Computed values

Within DFT (PBEsol), a substitutional cesium impurity at the francium site (CsFr) in hexagonal ScFrSe2 (P6_3/mmc) (1 in 8) is found to have an energy of substitution of -0.23 eV. Within DFT (PBEsol), a substitutional lutetium impurity at the yttrium site (LuY) (6-fold site) in rhombohedral RuY7I12 (R-3) (1 in 14) is found to have an energy of substitution of 0.39 eV. monoclinic Y6AsBi4Sb (C2) was studied in SevenNet-l3i5 (machine-learned potential), where its compression modulus equals 55 GPa. Within mBEEF, a substitutional titanium impurity at the zirconium site (Ti_Zr) in tetragonal V2TaZrGe2 (P4mm) (1 in 4) (remark: doubtful: it includes the strain energy of another functional's geometry) is found to have an energy of substitution of 0.37 eV. A substitutional zinc impurity at the gallium site (Zn_Ga) in triclinic Al8Ga2V (P-1) (1 in 6) was studied in hybrid DFT (HSE06), where its D(E) averaged from about 0.4 eV below to about 0.4 eV above E_F equals 0.322 states/eV per atom. Within HISS, the orthorhombic Pt2Mg5Ba(010) surface (Immm) (12.2 Å film) (remark: doubtful: it includes the strain energy of another functional's geometry) is found to have a surface energy of 0.72 J m-2. Within DFT (r2SCAN), a substitutional gallium impurity at the aluminum site (GaAl) in monoclinic Al2Zn3Ag2 (C2/m) (1 in 8) is found to have an energy of substitution of 0.08 eV. A neutral Ar interstitial in AuSb (Fm-3m) (32-atom cell) was studied in hybrid DFT (HSE06) (remark: doubtful: the cells may differ in a second way, such as a distortion that only some of them made, so their differences needn't come from the stated change), where its D(E) averaged from about 0.4 eV below to about 0.4 eV above E_F equals 0.317 states/eV per atom. orthorhombic In2Au3Pd3 (Pmmm) was studied in DFT (r2SCAN), where its average volume per atom equals 17.1 Å3/atom. Within DFT (r2SCAN), a substitutional europium impurity at the strontium site (EuSr) (14-fold site) in hexagonal Bi3Sr5 (P6_3/mcm) (1 in 20) (remark: doubtful: the cells may be in different spin or electronic states, so their differences needn't come from the stated change) is found to have a D(E) averaged from about 0.4 eV below to about 0.4 eV above E_F of 0.197 states/eV per atom. Within r2SCAN+SOC, the orthorhombic Ga2CaSr2Ge2(010) surface (Immm) (11.6 Å film) is found to have an electron work function of 3.46 eV. Within SevenNet-l3i5 (machine-learned potential), a substitutional iridium impurity at the magnesium site (IrMg) in güggenite (Cu2MgO3) (1 in 8) is found to have an energy of substitution of 5.45 eV.